[PET-OMat-S (machine-learned potential)] InFeHf2 [P4/mmm, #123] (remark: without LO-TO splitting): highest optical phonon frequency at Γ = 183 1/cm
[optPBE-vdW] Ta3MnIr4 [Cmmm]: total magnetic moment per atom = 0.18 μB per atom